Task: estimate the PBE0-D3(BJ) result for the gas-phase reaction ReI6 → ReI5 + I (remark: a species has a lower, rearranged form).
Answer: Re-I distance to the leaving ligand in the reactant 2.893 Å, total Wiberg-Mayer bond order to the leaving ligand 0.57, relaxed force constant of the bond that breaks 21 N/m, Bader charge on the leaving ligand in the reactant -0.16 e and electronic dissociation energy to unrelaxed fragments 96 kJ/mol

Task: estimate the PBE0-D3(BJ) result for the gas-phase reaction ReI4 → ReI3 + I (remark: a ground state's spin is unsure).
Answer: Re-I distance to the leaving ligand in the reactant 2.559 Å, total Wiberg-Mayer bond order to the leaving ligand 1.03, relaxed force constant of the bond that breaks 188 N/m, Bader charge on the leaving ligand in the reactant -0.24 e and electronic dissociation energy to unrelaxed fragments 270 kJ/mol